According to HSE06 on r2SCAN geometries, an In atom (bonded to 5 O; to 6 O without the defect; 2.23 Å from the defect) at an O vacancy (charge 0; the missing O was bonded to 3 In; nearest metals In at 1.6 Å, In at 2.2 Å, In at 2.6 Å, In at 2.8 Å and Ga at 3.0 Å) in amorphous In-Ga oxide (In:Ga = 3:1) (remark: such values missed their lab check, which had only other elements; a learned potential made the glass) has a quadrupole coupling C_Q of ¹¹⁵In of -110 MHz. According to HSE06 on r2SCAN geometries, an In atom (neighbours O at 2.06, 2.07, 2.16 and 2.21 Å; H at 1.84 Å; nearest metal In at 3.24 Å; 1.84 Å from the defect) at an O vacancy holding two H (charge 0; as one H on metal and a hydroxyl; the missing O was bonded to 3 In; nearest metals In at 2.0 Å, In at 2.2 Å, In at 2.3 Å, Zn at 3.0 Å and In at 3.2 Å) in amorphous form of InGaZnO4 (remark: such values missed their lab check, which had only other elements; a learned potential made the glass; includes a lasting rearrangement of the glass; the sign means little, as η is near 1) has a quadrupole coupling C_Q of ¹¹⁵In of -81 MHz and a field-gradient asymmetry η of 0.97. According to LAK on r2SCAN geometries, an In atom (bonded to 5 O; 3.04 Å from the defect) at interstitial H (charge -1; as a hydroxyl; nearest metals Zn at 2.3 Å, Zn at 2.4 Å, Zn at 2.7 Å, In at 2.7 Å and In at 3.0 Å) in non-crystalline In-Zn oxide of metal composition In:Zn = 2:1 (remark: such values missed their lab check, which had only other elements; a learned potential made the glass; it may ionize in a larger cell; metals trap two of the electrons, and in HSE06 such forms are almost never as stable as charge +1) has a quadrupole coupling C_Q of ¹¹⁵In of -191 MHz. According to DFT-r2SCAN, an In atom (bonded to 5 O; 3.33 Å from the defect) at an O vacancy (charge +2; the missing O was bonded to 3 In; nearest metals In at 2.3 Å, In at 2.6 Å, Ga at 2.9 Å, In at 3.3 Å and Ga at 3.4 Å) in amorphous In-Ga oxide (In:Ga = 2:1) (remark: such values missed their lab check, which had only other elements; a learned potential made the glass) has a quadrupole coupling C_Q of ¹¹⁵In of 245 MHz and a field-gradient asymmetry η of 0.33. According to r2SCAN with semicore states, an In atom (bonded to 5 O at 2.06 to 2.45 Å) in amorphous In-Ga-Zn oxide (In:Ga:Zn = 10:1:1) (defect-free, quenched sample 6) (remark: such values missed their lab check, which had only other elements; a learned potential made the glass) has a quadrupole coupling C_Q of ¹¹⁵In of 162 MHz. At the DFT-r2SCAN level, an In atom (bonded to 5 O; to 6 O without the defect; 2.42 Å from the defect) at an O vacancy (charge +2; the missing O was bonded to 2 In and 1 Ga; nearest metals Ga at 2.1 Å, In at 2.4 Å, In at 2.4 Å, In at 3.5 Å and Ga at 3.7 Å) in amorphous In-Ga-Zn oxide (In:Ga:Zn = 3:2:1) (remark: such values missed their lab check, which had only other elements; a learned potential made the glass) shows a quadrupole coupling C_Q of ¹¹⁵In of 277 MHz and a field-gradient asymmetry η of 0.77. At the DFT-r2SCAN level, an In atom (bonded to 5 O; 3.90 Å from the defect) at an O vacancy holding two H (charge +2; as one H on metal and a hydroxyl; the missing O was bonded to 2 In and 2 Zn; nearest metals In at 1.9 Å, Zn at 2.1 Å, Zn at 2.2 Å, In at 2.6 Å and Zn at 3.7 Å) in amorphous In-Ga-Zn oxide (In:Ga:Zn = 5:1:3) (remark: such values missed their lab check, which had only other elements; a learned potential made the glass) shows a quadrupole coupling C_Q of ¹¹⁵In of 287 MHz and a field-gradient asymmetry η of 0.46. At the LAK on r2SCAN geometries level, an In atom (bonded to 5 O; 3.08 Å from the defect) at an O vacancy holding one H (charge -1; as H on metal; the missing O was bonded to 3 In; nearest metals In at 1.8 Å, In at 2.1 Å, In at 2.4 Å, In at 3.4 Å and In at 3.6 Å) in non-crystalline In-Zn oxide of metal composition In:Zn = 5:1 (remark: such values missed their lab check, which had only other elements; a learned potential made the glass; it may ionize in a larger cell; metals trap two of the electrons, and in HSE06 such forms are almost never as stable as charge +1) shows a quadrupole coupling C_Q of ¹¹⁵In of -155 MHz.